- amorphous InZnO_x (In/Zn = 1/5), Zn atom (bonded to 4 O; 3.51 Å from the defect) at an O vacancy (charge +2; the missing O was bonded to 4 Zn; nearest metals Zn at 1.9 Å, Zn at 2.0 Å, Zn at 2.1 Å, Zn at 2.9 Å and Zn at 3.3 Å): LAK on r2SCAN geometries (remark: such values missed their lab check; a learned potential made the glass) ⁶⁷Zn quadrupole coupling constant (C_Q) 14.1 MHz
- gas-phase formation of SiH2ClCH3 and SiH3CH3 from SiHCl(CH3)2 and SiH4 via ligand exchange: r2SCAN-D4//ωB97X-D3(BJ) (remark: not checked against measurements) activation enthalpy ΔH‡ at 298 K for the singlet pathway from isolated reactants 261.2 kJ/mol
- amorphous InGaO_x (In/Ga = 1/2), Ga atom (bonded to 4 O; 3.52 Å from the defect) at interstitial H (charge -1; as a hydroxyl; nearest metals Ga at 2.5 Å, In at 2.7 Å, Ga at 3.1 Å, In at 3.2 Å and Ga at 3.2 Å): DFT-r2SCAN (remark: not checked against measurements; a learned potential made the glass; the structure isn't a minimum in HSE06; metals trap two of the electrons, and in HSE06 such forms are almost never as stable as charge +1; includes a lasting rearrangement of the glass; without the cell's charged background, about 0.2 eV higher per unit of positive charge; with the core hole its sign may differ) Ga 1s binding energy shift in the initial-state approximation, relative to the Ga mean in the pristine film -0.04 eV, Ga 1s binding energy shift in the initial-state approximation, relative to the same atom without the defect 0.15 eV
- gaseous YH(NEtMe)2, name: bis(ethylmethylamido)hydridoyttrium: binary-encounter-Bethe (BEB) theory on G0W0 levels//ωB97X-D3(BJ) (remark: not checked against measurements) kiz (Maxwellian, Te = 2 eV) 1.5e-15 m³/s, kiz (Maxwellian, Te = 3 eV) 9e-15 m³/s, kiz (Maxwellian, Te = 5 eV) 4.9e-14 m³/s, kiz (Maxwellian, Te = 10 eV) 2.2e-13 m³/s
- loss of one H atom from adsorbed HN(CH3)2 to the Co/Si-terminated CoSi2(110) surface, leaving N(CH3)2* and H*: harmonic transition-state theory on optB88-vdW//rev-vdW-DF2 (remark: the same calculation in rev-vdW-DF2 missed its lab check on barriers) log10 of the rate constant of the forward reaction in s⁻¹ at 200 °C 4.1, log10 of the rate constant of the forward reaction in s⁻¹ at 300 °C 5.7, log10 of the rate constant of the forward reaction in s⁻¹ at 400 °C 6.9, log10 of the reverse reaction rate per site in s⁻¹ at unit coverages and 300 °C 3.2, log10 γ at 300 °C, γ = reaction probability per gas-surface collision -1.0
- a parallel bilayer of MgI2 in AbC CaB stacking, sites lettered from the bottom, anions in capitals: DFT (LDA) (remark: not checked against measurements) ΔE relative to AbC AbC stacking 57.45 meV per unit cell, d_int (distance between the layers' facing atomic planes) 4.108 Å
- diamond cubic Si, defect pair of a substitutional zinc atom and a nickel interstitial, charge 0, spin 1, about C3v symmetry, nucleus: Si with 4 Si at 2.35 to 2.37 Å, 4.3 Å from the atom with the most spin, mean of 6 alike: DD-PBE0 on HSE06 geometries (remark: the ground state is unsure) Voronoi spin population of the atom 0.026 electrons
- theta-Al2O3 in C2/m, #12, vacancy-assisted diffusion of substitutional zinc on aluminum sites, path: the lowest for long-range travel along one line, charge -4: DFT-PBEsol (remark: the pair may not be bound; a rival form or path lies close; not checked against measurements) volume of migration, defined as +∂Em/∂p 11.3 Å3, dE_m/dε for in-plane biaxial strain, (001) plane (ε > 0 in tension) -247 meV/%, dE_m/dε (uniaxial stress ∥ [100], tensile ε > 0) 52 meV/%
- the reaction Ir(CO)2* → Ir(CO)* + CO* on Si-terminated IrSi(011) (axes b < a < c) precovered with 15.3 Si per nm², 1.57 nm² cell: harmonic transition-state theory on RPBE//rev-vdW-DF2 (remark: the surface itself rearranges; the layer rearranges into a lower form than its reference; an adsorbed state may be short-lived; the barrier may be too high, as the path starts above the reactants' lowest state; the layer is metastable) log10 of the rate constant of the forward reaction in s⁻¹ at 200 °C 2.0, log10 of the rate constant of the forward reaction in s⁻¹ at 300 °C 3.8, log10 of the rate constant of the forward reaction in s⁻¹ at 400 °C 5.1, log10 of the reverse reaction rate per site in s⁻¹ at unit coverages and 300 °C 11.4
- bixbyite In2O3, defect pair of substitutional tungsten on the indium site and a native oxygen interstitial, C1-symmetric defect with net charge +1: DFT-r2SCAN d(O–W) at the defect 1.827 Å, total spin magnetic moment 0 Bohr magnetons
- TiN(100) with Hf in place of one N atom 2.1 Å below the surface, off-site relaxation of Hf: RPBE on rescaled rev-vdW-DF2 geometries (remark: the same calculation in rev-vdW-DF2 missed its lab check on pure metals; metastable, as a structure with a displaced host atom lies over 1 eV lower) energy to substitute Hf for N, with Hf from Hf(s) and N released as gaseous NH3 minus 3/2 H2 10.87 eV, energy change on moving the impurity to this site from an equivalent site 4.3 Å below the surface 0.45 eV
- bare C54-TiSi2(001), C atom (in C3H9Si; bonded to 3 H and Si; one of 2 alike) of reacted SiMe3(OMe) (split into C3H9Si (on Si and Ti) and CH3O (on Ti)), coverage 0.64 per nm²: PBEsol ΔSCF on r2SCAN+rVV10 geometries (remark: not checked against measurements; the thin slab distorts; the surface is metastable, as it has a lower form; other products may be lower) core-level C 1s binding-energy shift (relative to C bonded to 3 H and Si in gaseous SiMe3(OMe), after adding the adsorbate-free surface's work function) -1.78 eV
- interstitial-type C defect in an electrode/dielectric/electrode stack of Ru(0001) and amorphous Al2O3, at interface 1, 1.1 Å away from the last atomic plane of the electrode, 10.5×10¹³ cm⁻²: DFT-r2SCAN (remark: one site in one model; not checked against measurements) formation energy at the electrode's Fermi level (against graphite) 0.31 eV
- a-InGaZnO (In:Ga:Zn = 2:1:1), O atom (bonded to 3 In; 3.59 Å from the defect) at two interstitial H from a split H2 (charge 0; as one H on metal and a hydroxyl; the metals nearest to either H are In at 1.7 Å, Zn at 2.5 Å, Ga at 2.6 Å, In at 2.6 Å and Ga at 3.0 Å): DFT-r2SCAN (remark: not checked against measurements; a learned potential made the glass; the structure isn't a minimum in HSE06; with the core hole its sign may differ) O 1s binding energy shift in the initial-state approximation, relative to the O mean in the pristine film -0.63 eV, O 1s binding energy shift in the initial-state approximation, relative to the same atom without the defect 0.04 eV
- MoC in P-6m2, #187, substitutional tin on the carbon site: PBEsol on r2SCAN geometries (remark: not checked against measurements) dissolution energy of Sn with bulk Sn and diamond as reference states 8.24 eV
- rutile SnO2 in P42/mnm, Sb on Sn's site next to a vacancy of Sn, charge -2, spin 1/2, about C1 symmetry, nucleus: Sn with 6 O at 2.06 to 2.07 Å, 3.56 Å from the atom with the most spin: DD-PBE0 on HSE06 geometries (remark: not fully relaxed) Voronoi spin population of the atom -0.001 electrons
- neutral In–N bond hydrolysis in In(NH2)2(NH3)–NHIn(NH2)2(NH3) (InN cluster model) in water, extra explicit H2O: 3, medium: pure water, reaction: hydrolysis: B3LYP-D4/C-PCM (remark: this method missed its lab check; the metal has fewer neighbors than in many solids, so may react far more easily than its film; the metal may hold too few waters; ωB97M-V's barriers on metals are below measured ones; forms with a further bridge, which can be much lower, were left out) Gibbs energy change at 25 °C on going from the structure at the foot of the ωB97M-V barrier to the one at its top 43.9 kJ/mol
- Al2SbAs in P-4m2, O on Sb's site, an ordered alloy: DD-RSH-CAM (remark: spin-orbit coupling matters here, and is left out; this method missed its lab check) trap level Et − Ev (+/-) 0.55 eV, trap depth Ec − Et (+/-) 0.87 eV
- amorphous In-Ga oxide (In:Ga = 1:1), Ga atom (neighbours O at 1.84, 1.88 and 1.92 Å; H at 1.55 Å; nearest metal In at 3.02 Å; 1.55 Å from the defect) at interstitial H (charge -1; as H on metal; nearest metals Ga at 1.5 Å, In at 2.3 Å, Ga at 3.2 Å, In at 3.3 Å and Ga at 3.3 Å): r2SCAN ΔSCF (remark: not checked against measurements; a learned potential made the glass; usually not the lowest form at this charge; without the cell's charged background, about 0.2 eV higher per unit of positive charge) Ga 2p core-level shift (CLS) from the mean Ga binding energy in the pristine film -0.05 eV
- interstitial In near the interface of amorphous Al2O3 on amorphous InGaZn4O7, 1.6 Å into the amorphous InGaZn4O7 from interface 2, bonded to 5 O at charge +3, bonded to 4 O + 1 Zn at charge +1: DFT-r2SCAN (remark: one site in one model; shallow levels aren't counted; includes a wider rearrangement of the stack; the defect moves or rebonds away from this site; its depth differs with its charge) most stable charge state over the full EF range of the a-InGaZn4O7 bandgap 3 e
- β-Si3N4(0001) covered with OH (6.0 nm⁻²) and NH (6.0 nm⁻²), band of the N-H stretch of hydrogen-bonded NH bonded to two Si (2 modes per cell) at the reacting site before the step O-H* + HfCl4 → O-HfCl3* + HCl, cell covering 1.5 square nanometres: rev-vdW-DF2 (remark: such values missed their lab check in r2SCAN+rVV10) intensity-weighted mean harmonic frequency 3278 cm^-1
- substitution equilibrium [Ge(OH)6]²⁻ + C2H4O3 ⇄ [Ge(C2H2O3)(OH)4]²⁻ + 2 H2O in aqueous medium, ligand, in any protonation state: glycolate: PBE0-D3(BJ)/SMD//B3LYP-D4 with 12 explicit outer waters (remark: not checked against measurements, and ωB97M-V/SMD's mean absolute error on binding constants is 2.5 log units) log10(Keq) at T = 25 °C 11.6
- low quartz (SiO2), defect pair of substitutional hafnium on the silicon site and a lithium interstitial, charge +1, atom: Li with 4 O at 1.98 to 1.99 Å and 1 Si at 2.59 Å, part of the defect: r2SCAN ΔSCF (remark: such values missed their lab check, which had only other elements) Li 1s core-level shift with respect to the lithium interstitial in the +1 charge state -0.20 eV, initial-state contribution to the Li 1s core-level shift relative to interstitial Li in charge state +1 -0.16 eV, final-state contribution to the Li 1s core-level shift relative to interstitial Li in charge state +1 -0.04 eV
- antipolar orthorhombic (Pbca) ZrO2 with Y on 12.5% of the cation sites and compensating vacancies on 3.12% of the O sites, clamped to the polar phase's (111) plane at 0% biaxial strain, in its own lowest orientation, one quasi-random Zr28Y4O62 cell: r2SCAN+rVV10 CN_eff(Y) 6.8, average bond distance of Y to its bonded neighbors 2.287 Å, CN_eff(Zr) 6.6, average bond distance of Zr to its bonded neighbors 2.141 Å, CN_eff(O) 3.4, average bond distance of O to its bonded neighbors 2.152 Å
- amorphous ZrO2 on amorphous Al2O3, Zr atom (bonded to 6 O at 2.04 to 2.31 Å; 3.6 Å from the defect's centre; 3.6 Å into the amorphous ZrO2 from the interface) at an O vacancy (charge +2; 4.2 Å into the amorphous ZrO2 from the interface) in a stack: DFT-HSE06 (remark: one small model of the interface; includes a wider rearrangement of the stack; atoms move off their sites) net charge on Zr from ground-state IAO population analysis 1.61 e
- an O vacancy in amorphous In-Ga-Zn oxide (In:Ga:Zn = 3:2:1): HISS (remark: a learned potential made the glass; not checked against measurements) standard deviation over samples of the long-range migration barrier from the deepest site, charge +2 0.24 eV
- dissociation of MoF6* into MoF5* and F* on the Si-terminated (112) surface of tetragonal MoSi2 precovered with 7.3 F atoms/nm², 1.24 nm² of surface per periodic cell: harmonic transition-state theory on r2SCAN+rVV10//rev-vdW-DF2 (remark: the same calculation in rev-vdW-DF2 missed its lab check on clean surfaces' barriers; the surface itself rearranges; the layer rearranges into a higher form than its reference, and a lower one may exist; may include a further rebuilding of the surface; any barrier to entering the layer is left out; the saddle is mainly another motion than the bond's breaking; may be too fast, as any rise to the separated fragments isn't counted) log₁₀ of the reaction probability per gas-surface collision at 300 °C, without blocking by the layer 0.0
- 4H-SiC in P6_3mc, #186, defect pair of substitutional boron on the silicon site and a carbon-on-silicon antisite defect, 4H polytype, charge +1, on the Si site with 4 C at 1.88 to 1.89 Å, atom: Si with 4 C at 1.86 to 1.95 Å, 3.1 Å from the defect: r2SCAN ΔSCF (remark: such values missed their lab check; the frozen core may make Si's shifts 10 to 20% too large) Si 2p BE shift referenced to the same crystallographic site in the pristine host 0.53 eV, Si 2p XPS chemical shift vs. the mean of all silicon sites in the defect-free crystal 0.51 eV, Si 2p initial-state CLS vs. the equivalent site in defect-free bulk 0.60 eV, final-state contribution to the Si 2p core-level shift relative to the same site in the perfect crystal -0.07 eV
- S adsorbed on clean Nb(110), coverage 13.0 nm⁻², simulation cell with a 0.92 nm² cross-section parallel to the surface: r2SCAN+rVV10 (remark: a rebuilt layer, which a real surface needn't reach) Bader charge state (average net charge) of newly added S attached to 5 Nb -1.16 e, mean S-Nb bond length for added sulfur bonded to 5 Nb 2.597 Å
- wurtzite GaN in P63mc, Fe on Ga's site next to a vacancy of Ga, net spin 6 μB at charge -2 and 5 μB at charge -3, in a metastable form at charge -3: DD-r2SCAN (remark: the spin is unsure; such values missed their lab check) vertical transition energy for radiative electron capture, initial charge state -2 0.51 eV, E_abs for electron photoemission to the conduction band from q = -3 (vertical) 1.80 eV, vertical optical emission energy, defect to valence band, charge -3 before capture 1.89 eV, vertical optical ionization energy, hole to the valence band, initial charge state -2 3.18 eV
- rock salt AlN with Ca on 8.33% of the cation sites and Sn on 8.33% of the cation sites, stress-free, one quasi-random Al40Ca4Sn4N48 cell: HSE06 on r2SCAN+rVV10 geometries (remark: the same calculation in r2SCAN+rVV10 missed its lab check) relative energy with respect to the wurtzite phase 343.1 meV per formula unit
- amorphous In-Ga-Zn oxide (In:Ga:Zn = 3:1:1), O atom (bonded to 3 In at 2.05 to 2.22 Å), defect-free, quenched sample 7: DFT-r2SCAN (remark: such values missed their lab check; a learned potential made the glass) ¹⁷O quadrupole coupling constant (C_Q) 6.08 MHz, EFG asymmetry parameter η 0.23